Computed values

Formula  Space group  Theory  Remark  Energy of mixing from ScHfRh2 and ScAlRh2 in the Fm-3m structure [meV/atom]
Rh6AlHf2Sc3  #71  DFT (LDA)  doubtful: it includes the strain energy of another functional's geometry  17.63